Simulation summary

DFT-r2SCAN predicts that an AgPtO₂(101̄) slab (#10) (remark: may be polar) has a surface energy per unit area of 0.77 J m-2.

diffusion Monte Carlo on cohesion (with LDA's fixed nodes, against r2SCAN) predicts that YB₅O₉ (#14) has a cohesive energy correction ΔE_coh from diffusion quantum Monte Carlo of -0.07 eV/atom.

DFT-r2SCAN gives the (310) surface of Zr4Ir (I4/m) a surface energy per unit area of 1.66 J m-2.

DFT-r2SCAN gives a CrIn₄(211) slab (#229) a surface energy per unit area of 0.83 J m-2.